single O vacancy near where noncrystalline Al₂O₃ meets the (112̄0) face of ZnO, in ZnO, 2.4 Å from interface 2, bonded to 4 Zn atoms by HSE (remark: one site in one model; this method missed its lab check) => isotropic Zn-67 hyperfine coupling constant of the atom with the largest spin density, charge state +1 198.3 MHz